Relaxed structures from a DFT study of interstitial O near the interface of SiO2 on Si0.75Ge0.25(110) strained to Si

They can include metastable forms and reference structures, such as a clean host or a free molecule. Learned potentials proposed many of the starting structures, and made any amorphous part.

A periodic cell (Ge24H6O74Si128), relaxed in r2SCAN:
232
Lattice="10.8886 0 0 0 11.5491 0 -0.1192 0.8476 31.2664" pbc="T T T"
Si 1.506 4.111 0.54
Si 1.49 0.337 0.608
Si 7.932 2.172 0.627
Si 7.968 6.091 0.628
Si 1.459 7.912 0.648
Si 2.86 6.051 0.675
Si 2.72 9.894 0.695
Si 6.63 0.226 0.845
Si 2.897 2.217 0.764
Si 6.686 4.148 0.828
Si 6.713 8.048 0.837
Si 8.076 9.948 0.797
Si 9.493 2.215 2.448
Si 0.003 0.316 2.493
Si 0.019 4.134 2.453
Si 9.492 6.036 2.465
Ge 0.015 7.96 2.569
Si 9.539 9.935 2.612
Si 4.027 6.059 2.708
Si 3.982 9.912 2.684
Si 5.339 0.255 2.77
Si 4.051 2.199 2.774
Ge 5.406 4.138 2.8
Ge 5.394 8.006 2.786
Si 8.145 2.196 4.449
Si 1.257 0.297 4.515
Si 1.284 4.175 4.488
Si 8.195 6.052 4.495
Si 6.774 0.293 4.603
Ge 2.624 2.222 4.631
Si 2.677 6.061 4.608
Si 1.299 7.949 4.607
Ge 2.64 9.912 4.628
Ge 8.179 9.91 4.589
Si 6.85 4.137 4.655
Si 6.815 7.952 4.669
Si -0.015 0.271 6.471
Ge 9.442 2.161 6.461
Ge 10.831 4.137 6.471
Si 4.082 6.051 6.523
Si 9.474 6.089 6.478
Si 10.86 7.976 6.545
Si 9.563 9.921 6.525
Si 5.454 0.266 6.551
Ge 4.071 2.214 6.587
Si 5.464 4.15 6.555
Si 5.439 7.993 6.582
Si 4.077 9.908 6.553
Ge 2.639 5.99 8.438
Ge 8.092 6.1 8.442
Si 8.243 9.997 8.443
Ge 1.335 0.249 8.454
Si 6.795 0.291 8.476
Si 2.689 2.191 8.522
Si 8.114 2.224 8.462
Si 1.277 4.056 8.455
Si 6.741 4.122 8.508
Si 1.327 7.981 8.477
Si 6.858 8.15 8.462
Si 2.734 9.857 8.49
Si -0.021 0.289 10.439
Si 9.472 2.19 10.395
Si -0.036 4.084 10.411
Si 3.888 5.706 10.421
Ge 9.53 6.073 10.401
O 5.131 6.737 10.402
Si 0.01 8.024 10.432
Si 9.536 9.928 10.414
Ge 5.426 11.738 10.444
Si 3.975 2.04 10.467
Ge 5.369 3.898 10.46
Si 5.681 8.26 10.478
Si 4.01 9.845 10.471
Si 8.121 2.22 12.329
Si 2.668 2.161 12.411
Si 1.272 4.059 12.373
Si 6.748 4.109 12.4
Ge 2.612 6.017 12.382
Ge 8.101 6.086 12.371
Si 1.296 8.008 12.409
Si 2.701 9.886 12.431
Ge 8.257 9.991 12.438
Si 1.335 11.792 12.38
Si 6.779 11.854 12.412
Si 6.843 8.122 12.499
Si 4.054 2.176 14.315
Ge 9.496 2.208 14.275
Si -0.024 4.138 14.319
Si 5.421 4.077 14.336
Ge 4.105 6.076 14.313
Si 9.507 6.061 14.299
Si 5.415 11.831 14.33
Si -0.034 7.975 14.362
Si 5.431 8.054 14.392
Si 4.027 9.928 14.399
Si 9.533 9.894 14.429
Ge 0.037 11.804 14.388
Si 1.456 4.112 16.159
Ge 8.075 6.059 16.206
Si 2.787 2.186 16.281
Ge 8.183 2.192 16.291
Si 6.732 4.098 16.277
Si 2.738 6.046 16.259
Si 8.075 9.913 16.277
Si 6.743 11.827 16.268
Ge 1.307 7.975 16.368
Si 6.686 8.021 16.396
Si 2.707 9.931 16.387
Si 1.368 11.87 16.368
Si 0.187 4.204 18.077
Si 9.518 5.951 18.062
Si 4.116 2.192 18.235
Si 9.661 2.335 18.191
Si 4.029 5.999 18.209
Si 9.41 9.976 18.184
Si 5.445 11.801 18.227
Si 5.44 4.121 18.253
Si 10.669 7.982 18.26
Si -0.037 11.822 18.281
Si 5.287 7.952 18.375
Si 3.996 9.977 18.394
H 3.185 2.179 19.405
O 8.629 2.769 19.404
O 8.602 5.521 19.372
O 1.035 4.342 19.502
O 6.441 11.741 19.54
O 6.386 4.126 19.612
O 3.082 6.007 19.557
O 8.532 10.107 19.58
O 0.842 11.591 19.655
O 6.103 7.683 19.805
O 3.114 10.273 19.769
Si 7.966 4.146 19.952
Si 1.904 5.348 20.437
Si 0.273 7.931 20.545
Si 7.428 10.871 20.475
Si 1.767 10.654 20.602
O 1.002 6.553 21.027
O 1.071 9.26 21.029
H 9.834 7.966 21.186
Si 6.109 8.203 21.332
O 6.644 9.73 21.316
O 8.273 4.148 21.512
O 8.091 11.907 21.522
O 2.517 4.523 21.672
O 4.626 8.23 22
O 1.98 11.473 21.968
O 6.988 7.227 22.303
O 3.121 2.117 22.599
O 4.969 4.006 22.585
Si 3.374 3.708 22.743
Si 7.713 0.854 23.014
O 6.622 2.037 23.013
Si 8.74 4.621 22.963
O 9.195 6.183 23.028
Si 2.105 0.996 23.169
O 9.988 3.741 23.46
Si 8.104 7.294 23.494
O 0.729 1.71 23.64
Si 6.099 3.437 23.614
Si 4.445 8.353 23.607
O 8.419 8.888 23.665
O 9.05 1.295 23.777
O 7.387 4.393 23.848
O 7.026 11.189 23.797
O 3.2 9.292 23.982
Si 10.23 2.309 24.182
O 4.127 6.878 24.218
O 5.819 8.947 24.245
O 2.945 4.079 24.271
Si 7.228 9.732 24.418
O 2.697 11.792 24.481
H 0.363 9.235 24.828
O 0.784 10.096 24.831
Si 2.384 10.279 24.976
O 5.349 3.289 25.053
O 7.824 6.87 25.054
Si 3.901 3.819 25.563
O 10.14 2.552 25.79
Si 3.617 6.715 25.752
O 2.013 6.979 25.848
O 7.586 9.937 25.981
O 10.296 7.179 26.114
O 9.084 4.902 26.332
O 4.008 5.252 26.321
Si 8.817 6.497 26.283
H 6.674 0.728 26.49
O 3.26 2.702 26.52
O 2.857 10.027 26.511
O 4.381 7.862 26.583
Si 0.81 7.05 26.924
Si 9.469 3.456 26.952
Si 6.763 10.911 27.001
O 5.299 10.299 27.196
Si 4.069 9.287 27.287
O 8.128 2.817 27.612
O 8.149 7.059 27.638
O 1.374 1.322 27.784
Si 2.649 2.295 27.945
O 0.878 5.767 27.876
O 1.011 8.317 27.893
O 10.473 3.598 28.218
O 7.473 10.9 28.454
O 9.864 12.048 28.541
O 2.174 3.642 28.719
O 9.681 9.446 28.704
O 3.739 1.498 28.842
Si 0.792 4.477 28.822
O 3.849 8.895 28.846
O 7.385 4.97 28.921
Si 7.453 3.37 28.98
Si 7.432 6.569 28.992
Si 0.537 12.141 28.954
O 5.929 2.858 29.063
O 5.925 7.164 29.08
Si 0.354 9.199 29.058
O 1.109 10.632 29.126
Si 8.933 10.832 29.09
Si 4.766 8.003 29.848
Si 4.803 2.08 29.91
O 8.306 2.921 30.298
O 8.324 6.999 30.29
O 0.66 1.353 30.381
O 0.549 4.889 30.368
O 0.47 8.529 30.523
O 3.787 6.991 30.654
O 8.871 10.924 30.698
O 5.523 0.92 30.775
H 3.551 10.757 30.826
O 4.001 3.068 30.909
O 5.513 9.019 30.858
H 5.59 5.043 30.98

A periodic cell (Ge24H6O74Si128), relaxed in HSE06:
232
Lattice="10.8886 0 0 0 11.5491 0 -0.1192 0.8476 31.2664" pbc="T T T"
Si 1.498 0.328 0.634
Si 7.935 2.171 0.649
Si 1.51 4.101 0.551
Si 7.968 6.087 0.638
Si 2.861 6.045 0.682
Si 1.463 7.906 0.662
Si 2.725 9.885 0.721
Si 2.902 2.21 0.783
Si 6.689 4.145 0.846
Si 6.71 8.041 0.848
Si 8.067 9.945 0.806
Si 6.628 0.228 0.862
Si 0.001 0.311 2.506
Si 9.496 2.211 2.464
Si 0.019 4.13 2.459
Si 9.492 6.029 2.473
Ge 0.013 7.955 2.579
Si 9.539 9.931 2.614
Si 4.025 6.053 2.716
Si 3.985 9.907 2.704
Si 5.339 0.25 2.786
Si 4.057 2.194 2.788
Ge 5.409 4.136 2.817
Ge 5.392 7.999 2.799
Si 1.254 0.291 4.523
Si 8.145 2.191 4.456
Si 1.284 4.174 4.491
Si 8.198 6.047 4.501
Si 6.776 0.289 4.612
Ge 2.621 2.219 4.638
Si 2.677 6.057 4.613
Si 1.299 7.943 4.616
Ge 2.639 9.908 4.642
Ge 8.181 9.906 4.593
Si 6.856 4.134 4.668
Si 6.819 7.945 4.678
Si -0.014 0.265 6.476
Ge 9.441 2.154 6.465
Ge 10.83 4.132 6.472
Si 4.084 6.047 6.523
Si 9.477 6.087 6.48
Si 10.86 7.972 6.55
Si 9.565 9.915 6.529
Si 5.457 0.261 6.557
Ge 4.075 2.211 6.59
Si 5.467 4.148 6.559
Si 5.44 7.989 6.587
Si 4.082 9.904 6.561
Ge 2.636 5.985 8.434
Ge 8.093 6.098 8.44
Si 8.244 9.994 8.442
Ge 1.339 0.245 8.455
Si 6.798 0.287 8.477
Si 2.691 2.189 8.523
Si 8.114 2.22 8.463
Si 1.277 4.049 8.455
Si 6.743 4.119 8.508
Si 1.329 7.98 8.477
Si 6.857 8.149 8.465
Si 2.738 9.852 8.493
Si -0.021 0.285 10.436
Si 9.473 2.185 10.391
Si -0.035 4.077 10.408
Si 3.884 5.705 10.417
Ge 9.536 6.07 10.396
O 5.12 6.741 10.395
Si 0.013 8.025 10.428
Si 9.537 9.924 10.409
Ge 5.427 11.736 10.442
Si 3.976 2.039 10.465
Ge 5.37 3.899 10.457
Si 5.681 8.257 10.478
Si 4.012 9.843 10.471
Si 8.123 2.217 12.321
Si 2.668 2.156 12.403
Si 1.273 4.051 12.366
Si 6.752 4.105 12.394
Ge 2.608 6.015 12.379
Ge 8.104 6.083 12.364
Si 1.297 8.009 12.402
Si 2.704 9.883 12.426
Ge 8.258 9.988 12.431
Si 1.338 11.786 12.37
Si 6.781 11.852 12.408
Si 6.844 8.118 12.495
Si 4.056 2.171 14.301
Ge 9.502 2.203 14.262
Si -0.019 4.135 14.311
Si 5.421 4.071 14.322
Ge 4.108 6.073 14.306
Si 9.514 6.058 14.288
Si 5.417 11.827 14.321
Si -0.03 7.971 14.352
Si 5.434 8.053 14.387
Si 4.03 9.925 14.39
Si 9.534 9.887 14.422
Ge 0.041 11.797 14.377
Si 1.466 4.107 16.144
Ge 8.075 6.057 16.187
Si 2.793 2.181 16.264
Ge 8.187 2.187 16.277
Si 6.738 4.092 16.253
Si 2.742 6.042 16.251
Si 8.075 9.909 16.266
Si 6.746 11.821 16.255
Ge 1.308 7.97 16.358
Si 6.686 8.02 16.39
Si 2.709 9.926 16.373
Si 1.377 11.866 16.351
Si 9.521 5.943 18.04
Si 0.196 4.202 18.059
Si 4.127 2.186 18.211
Si 9.673 2.333 18.17
Si 5.453 4.11 18.224
Si 4.041 5.985 18.196
Si 10.662 7.979 18.243
Si 9.412 9.979 18.169
Si 5.447 11.792 18.211
Si -0.029 11.82 18.258
Si 5.283 7.947 18.369
Si 3.994 9.974 18.379
O 8.611 5.506 19.347
H 3.2 2.181 19.38
O 8.652 2.761 19.39
O 1.04 4.343 19.482
O 3.107 5.968 19.547
O 6.435 11.724 19.526
O 6.403 4.107 19.576
O 8.542 10.124 19.565
O 0.848 11.595 19.631
O 3.114 10.281 19.749
O 6.09 7.683 19.8
Si 7.977 4.134 19.928
Si 1.914 5.338 20.421
Si 0.282 7.927 20.522
Si 7.43 10.868 20.461
Si 1.766 10.656 20.579
O 1.026 6.557 20.993
O 1.072 9.261 20.991
H 9.853 7.95 21.18
Si 6.115 8.199 21.327
O 6.659 9.72 21.297
O 8.271 4.142 21.488
O 8.077 11.907 21.513
O 2.502 4.517 21.667
O 4.639 8.231 22.004
O 1.958 11.466 21.953
O 6.995 7.226 22.297
O 3.08 2.108 22.581
O 4.948 3.973 22.571
Si 3.353 3.691 22.734
Si 8.721 4.606 22.944
Si 7.7 0.837 23.008
O 6.61 2.018 23.017
O 9.185 6.164 23.018
Si 2.076 0.984 23.157
O 9.956 3.717 23.453
Si 8.105 7.28 23.492
O 0.7 1.691 23.636
Si 6.081 3.42 23.6
Si 4.456 8.35 23.608
O 8.426 8.871 23.664
O 9.032 1.272 23.781
O 7.361 4.387 23.814
O 7.017 11.164 23.777
O 3.227 9.305 23.979
Si 10.205 2.292 24.18
O 4.109 6.883 24.216
O 5.835 8.919 24.249
O 2.937 4.061 24.263
Si 7.237 9.717 24.411
O 2.681 11.79 24.465
H 0.398 9.202 24.823
O 0.805 10.068 24.835
O 5.34 3.281 25.042
Si 2.399 10.277 24.973
O 7.838 6.857 25.053
Si 3.895 3.81 25.553
Si 3.608 6.71 25.749
O 10.118 2.543 25.786
O 2.007 6.969 25.863
O 7.6 9.941 25.966
O 10.296 7.157 26.137
O 9.071 4.89 26.34
O 4.004 5.244 26.301
Si 8.815 6.483 26.292
H 6.664 0.721 26.476
O 3.259 2.7 26.519
O 2.886 10.031 26.503
O 4.374 7.85 26.584
Si 0.81 7.047 26.943
Si 9.469 3.45 26.958
Si 6.777 10.905 26.99
O 5.325 10.273 27.197
Si 4.085 9.277 27.285
O 8.141 2.814 27.642
O 8.14 7.043 27.643
O 1.393 1.316 27.811
Si 2.662 2.297 27.95
O 0.891 5.78 27.911
O 1.008 8.322 27.899
O 10.492 3.604 28.204
O 7.499 10.908 28.433
O 9.886 12.044 28.567
O 2.184 3.644 28.715
O 9.691 9.448 28.728
O 3.763 1.514 28.841
Si 0.804 4.474 28.829
O 3.867 8.887 28.844
O 7.395 4.965 28.943
Si 7.468 3.37 29.007
Si 7.433 6.562 29.005
Si 0.557 12.133 28.977
O 5.946 2.862 29.097
O 5.926 7.15 29.094
Si 0.363 9.198 29.072
O 1.124 10.625 29.144
Si 8.943 10.834 29.098
Si 4.81 2.087 29.926
Si 4.77 7.995 29.854
O 8.316 2.928 30.327
O 8.32 6.995 30.302
O 0.68 1.337 30.406
O 0.561 4.864 30.378
O 0.485 8.529 30.534
O 3.784 6.994 30.661
O 8.844 10.924 30.701
O 5.519 0.928 30.797
O 3.995 3.065 30.921
O 5.517 9.004 30.868
H 3.559 10.751 30.855
H 5.589 5.034 31.001

A periodic cell (Ge24H6O74Si128, charge +1, net moment 1 μB), relaxed in HSE06:
232
Lattice="10.8886 0 0 0 11.5491 0 -0.1192 0.8476 31.2664" pbc="T T T"
Si 1.51 4.099 0.538
Si 1.499 0.327 0.621
Si 7.935 2.168 0.638
Si 7.968 6.086 0.629
Si 2.863 6.041 0.672
Si 1.464 7.905 0.651
Si 2.725 9.883 0.71
Si 2.904 2.209 0.772
Si 6.689 4.144 0.837
Si 6.709 8.042 0.84
Si 8.067 9.945 0.795
Si 6.626 0.227 0.855
Si 0.021 4.127 2.449
Si 0.004 0.307 2.497
Si 9.496 2.211 2.454
Si 9.492 6.029 2.466
Ge 0.015 7.952 2.571
Si 9.538 9.931 2.605
Si 4.025 6.054 2.709
Si 3.981 9.908 2.695
Si 5.338 0.247 2.781
Si 4.056 2.196 2.781
Ge 5.413 4.132 2.81
Ge 5.395 7.996 2.795
Si 8.145 2.186 4.444
Si 1.254 0.293 4.514
Si 1.282 4.177 4.48
Si 8.201 6.044 4.491
Si 6.773 0.289 4.606
Ge 2.624 2.214 4.634
Si 2.68 6.054 4.606
Si 1.296 7.945 4.609
Ge 2.643 9.902 4.64
Ge 8.184 9.901 4.586
Si 6.855 4.136 4.665
Si 6.816 7.947 4.677
Si -0.01 0.259 6.471
Ge 9.438 2.157 6.455
Ge 10.831 4.125 6.462
Si 4.08 6.049 6.52
Si 9.475 6.092 6.473
Si -0.024 7.967 6.548
Si 9.563 9.917 6.524
Si 5.46 0.256 6.554
Ge 4.072 2.213 6.587
Si 5.468 4.144 6.556
Si 5.443 7.984 6.587
Si 4.08 9.907 6.563
Ge 2.634 5.975 8.43
Ge 8.098 6.091 8.436
Si 8.248 9.99 8.442
Ge 1.333 0.247 8.454
Si 6.796 0.292 8.476
Si 2.691 2.183 8.521
Si 8.119 2.215 8.46
Si 1.268 4.05 8.45
Si 6.742 4.121 8.505
Si 1.326 7.982 8.48
Si 6.858 8.152 8.466
Si 2.74 9.847 8.496
Si 9.47 2.187 10.392
Si -0.033 4.071 10.409
Si 3.88 5.708 10.417
Ge 9.533 6.072 10.399
O 5.112 6.747 10.371
Si 0.014 8.019 10.433
Si 9.533 9.927 10.414
Ge 5.433 11.739 10.445
Si -0.02 11.83 10.44
Si 3.971 2.05 10.467
Ge 5.379 3.897 10.459
Si 5.684 8.256 10.48
Si 4.01 9.855 10.476
Si 8.125 2.214 12.325
Si 2.668 2.153 12.409
Si 1.27 4.055 12.37
Si 6.749 4.107 12.401
Ge 2.613 6.01 12.383
Ge 8.105 6.078 12.368
Si 1.296 8.011 12.408
Si 2.705 9.881 12.432
Ge 8.254 9.981 12.435
Si 1.334 11.789 12.376
Si 6.778 11.858 12.414
Si 6.838 8.115 12.5
Si 4.053 2.172 14.308
Ge 9.498 2.207 14.269
Si -0.019 4.134 14.316
Si 5.42 4.068 14.33
Ge 4.106 6.075 14.315
Si 9.511 6.061 14.294
Si 5.416 11.825 14.329
Si -0.029 7.969 14.357
Si 5.435 8.051 14.396
Si 4.027 9.926 14.398
Si 9.53 9.889 14.429
Ge 0.04 11.796 14.384
Si 1.462 4.108 16.149
Ge 8.073 6.056 16.192
Si 2.792 2.18 16.272
Ge 8.186 2.186 16.284
Si 6.735 4.093 16.262
Si 2.739 6.041 16.257
Si 8.074 9.907 16.273
Si 6.745 11.822 16.261
Ge 1.304 7.973 16.368
Si 6.684 8.02 16.398
Si 2.708 9.925 16.38
Si 1.374 11.867 16.358
Si 9.52 5.944 18.047
Si 0.194 4.202 18.068
Si 4.124 2.185 18.219
Si 9.671 2.334 18.18
Si 5.449 4.11 18.236
Si 4.037 5.987 18.204
Si 9.411 9.978 18.179
Si 5.447 11.792 18.219
Si 10.66 7.978 18.253
Si -0.031 11.819 18.268
Si 5.281 7.947 18.378
Si 3.993 9.975 18.387
O 8.602 5.507 19.343
H 3.192 2.175 19.384
O 8.642 2.763 19.387
O 1.041 4.344 19.485
O 3.098 5.976 19.547
O 6.44 11.727 19.525
O 6.399 4.109 19.583
O 8.538 10.122 19.568
O 0.85 11.594 19.633
O 6.09 7.684 19.803
O 3.112 10.281 19.751
Si 7.973 4.136 19.936
Si 1.913 5.338 20.43
Si 0.281 7.927 20.537
Si 7.429 10.87 20.469
Si 1.767 10.658 20.589
O 1.021 6.555 21
O 1.074 9.261 20.995
H 9.848 7.955 21.185
Si 6.113 8.2 21.333
O 6.653 9.722 21.297
O 8.28 4.145 21.491
O 8.079 11.909 21.513
O 2.509 4.516 21.667
O 4.635 8.231 22.004
O 1.962 11.469 21.956
O 6.995 7.228 22.297
O 3.089 2.109 22.582
O 4.954 3.977 22.573
Si 3.36 3.692 22.737
Si 8.727 4.611 22.949
Si 7.704 0.841 23.012
O 6.617 2.024 23.016
O 9.187 6.17 23.018
Si 2.083 0.988 23.161
O 9.962 3.722 23.455
Si 8.105 7.284 23.493
O 0.708 1.697 23.635
Si 6.086 3.424 23.603
Si 4.453 8.351 23.61
O 8.424 8.874 23.664
O 9.039 1.275 23.778
O 7.366 4.392 23.816
O 7.02 11.168 23.779
O 3.221 9.303 23.98
Si 10.212 2.295 24.179
O 4.113 6.883 24.217
O 5.833 8.925 24.245
O 2.942 4.063 24.264
Si 7.235 9.72 24.411
O 2.686 11.791 24.468
H 0.392 9.211 24.817
O 0.801 10.075 24.835
O 5.345 3.284 25.044
Si 2.396 10.279 24.973
O 7.837 6.859 25.053
Si 3.9 3.813 25.554
Si 3.612 6.71 25.749
O 10.124 2.543 25.785
O 2.01 6.969 25.861
O 7.594 9.941 25.968
O 10.298 7.158 26.134
O 9.073 4.891 26.338
O 4.007 5.246 26.305
Si 8.818 6.484 26.287
H 6.661 0.724 26.477
O 3.263 2.702 26.52
O 2.881 10.031 26.504
O 4.376 7.851 26.586
Si 0.812 7.046 26.937
Si 9.471 3.451 26.952
Si 6.771 10.908 26.989
O 5.319 10.278 27.204
Si 4.082 9.279 27.282
O 8.141 2.816 27.636
O 8.145 7.042 27.642
O 1.394 1.313 27.807
Si 2.662 2.296 27.945
O 0.892 5.779 27.907
O 1.008 8.319 27.898
O 10.489 3.602 28.203
O 7.494 10.91 28.434
O 9.885 12.043 28.561
O 2.182 3.639 28.718
O 9.688 9.447 28.728
O 3.759 1.512 28.843
Si 0.803 4.473 28.82
O 3.863 8.887 28.844
Si 7.47 3.369 29
O 7.395 4.965 28.954
Si 7.435 6.562 28.999
Si 0.556 12.131 28.969
O 5.949 2.858 29.097
O 5.929 7.152 29.095
Si 0.361 9.196 29.066
O 1.121 10.624 29.149
Si 8.94 10.835 29.09
Si 4.769 7.994 29.846
Si 4.811 2.084 29.919
O 8.318 2.925 30.322
O 8.321 6.999 30.3
O 0.676 1.335 30.401
O 0.559 4.864 30.374
O 0.483 8.525 30.531
O 3.786 6.99 30.658
O 8.845 10.928 30.697
O 5.515 0.924 30.796
O 4.003 3.063 30.923
O 5.51 9.001 30.87
H 3.567 10.751 30.851
H 5.582 5.032 31.001
